DFT results

NaScTe2 in R-3m | OFR2 | effective mass of electrons 0.60 m0
Mg2In3 in R-3m | PET-OMat-S (machine-learned potential) | volume per atom 24.6 A^3/atom